Compound	Space group	Functional	Result	experiment
CoCuSi4	#166	MACE-MPA-0 (machine-learned potential)	Hill-averaged shear modulus GH 25.85 GPa; E_VRH 72.95 GPa; single-crystal elastic constant C11 180.3 GPa; single-crystal elastic constant C12 116.2 GPa; single-crystal elastic constant C13 119.7 GPa; single-crystal elastic constant C33 159.2 GPa	-
GaAl5P3As3	P3m1	DFT-PBEsol	Hill-averaged shear modulus GH 43.30 GPa; E_VRH 109.8 GPa; single-crystal elastic constant C11 145.2 GPa; single-crystal elastic constant C12 50.41 GPa	-
Mg3Si2GeN3P3	#157	MACE-MPA-0 (machine-learned potential)	Hill-averaged shear modulus GH 41.46 GPa; E_VRH 109.1 GPa; highest Γ-point phonon frequency of the simulation cell 816.2 cm⁻¹; polycrystalline Poisson's ratio ν (Hill average) 0.315; longitudinal acoustic velocity (polycrystalline average) 7.222 km s⁻¹; transverse wave speed cT in a polycrystalline solid 3.750 km s⁻¹	-
Ti2SiGeO8	Immm	rigid-ion Morse (force field)	Hill-averaged shear modulus GH 139.8 GPa; E_VRH 355.2 GPa; highest Γ-point phonon frequency of the simulation cell 950.6 cm⁻¹; excess enthalpy over a mechanical mixture of Cmmm TiGeO4 and Cmmm TiSiO4 5.307 meV per atom; polycrystalline Poisson's ratio ν (Hill average) 0.271; longitudinal acoustic velocity (polycrystalline average) 9.778 km s⁻¹	-
magnesium metasilicate	#12	MACE-MPA-0 (machine-learned potential)	Hill-averaged shear modulus GH 80.37 GPa; E_VRH 198.2 GPa; polycrystalline Poisson's ratio ν (Hill average) 0.233; longitudinal acoustic velocity (polycrystalline average) 8.492 km s⁻¹; transverse wave speed cT in a polycrystalline solid 5.012 km s⁻¹; Debye temperature from elastic constants 757.0 K	MgSiO3 (enstatite, Pbca): Debye temperature 734 K (298 K, from elastic constants); MgSiO3 (orthorhombic): Poisson's ratio 0.216 (single crystal, 298 K, Hill average from single-crystal elastic constants, Brillouin scattering); MgSiO3 (perovskite, Pnma): shear modulus 184.2 GPa (298 K, Voigt-Reuss-Hill average), longitudinal speed of sound 11.1 km/s (298 K), transverse speed of sound 6.69 km/s (298 K, isotropic average); MgSiO3 (phase not stated): Young's modulus 90 GPa (ceramic)
ordered InAl0.5Ga0.5O3	#6	MACE-MPA-0 (machine-learned potential)	Hill-averaged shear modulus GH 74.65 GPa; E_VRH 195.0 GPa; highest Γ-point phonon frequency of the simulation cell 615.2 cm⁻¹; excess enthalpy over a mechanical mixture of R3m InAlO3 and R3m InGaO3 -0.267 meV per atom; polycrystalline Poisson's ratio ν (Hill average) 0.306; longitudinal acoustic velocity (polycrystalline average) 6.647 km s⁻¹	-
InAlBAs3	#156	MACE-MPA-0 (machine-learned potential)	Hill-averaged shear modulus GH 25.67 GPa; E_VRH 68.53 GPa; single-crystal elastic constant C11 104.7 GPa; single-crystal elastic constant C12 53.37 GPa; single-crystal elastic constant C13 44.77 GPa; single-crystal elastic constant C33 128.5 GPa	-
ordered ZnTe0.75Se0.25	#215	Stillinger-Weber (force field)	Hill-averaged shear modulus GH 25.77 GPa; E_VRH 68.20 GPa; highest Γ-point phonon frequency of the simulation cell 301.7 cm⁻¹; excess enthalpy over a mechanical mixture of F-43m ZnSe and F-43m ZnTe 10.24 meV per atom	-
Sn3Ge3N8	Pm	DFT-PBEsol	Hill-averaged shear modulus GH 47.69 GPa; E_VRH 126.3 GPa; highest Γ-point phonon frequency of the simulation cell 854.0 cm⁻¹	-
RuCo2IrSi8	Cmmm	MACE-MPA-0 (machine-learned potential)	Hill-averaged shear modulus GH 34.17 GPa; E_VRH 96.04 GPa; highest Γ-point phonon frequency of the simulation cell 351.4 cm⁻¹	-
Y2Sc2Si3	P-6m2	PET-OMat-S (machine-learned potential)	Hill-averaged shear modulus GH 22.40 GPa; E_VRH 59.85 GPa; single-crystal elastic constant C11 101.4 GPa; single-crystal elastic constant C12 59.63 GPa; single-crystal elastic constant C13 41.09 GPa; single-crystal elastic constant C33 74.34 GPa	-
SnPtS2Se2	#6	PET-OMat-S+D3(BJ) (machine-learned potential)	Hill-averaged shear modulus GH 29.96 GPa; E_VRH 75.41 GPa; polycrystalline Poisson's ratio ν (Hill average) 0.258	-